Computed values

Al6AgCa in P4/mmm by r2SCAN -> resistivity at 300 K 14.0 μΩ cm
InNbO4 in P2/c by PET-OMAD-S (machine-learned potential) -> bulk modulus 168 GPa [observed: bulk modulus = 179 GPa (wolframite)]
CuPt4 in I4/mmm by r2SCAN+SOC -> formation energy -0.06 eV per atom
Sn3Si5 in R3m by PBEsol (remark: without LO-TO splitting) -> highest zone-center phonon frequency 456 cm⁻¹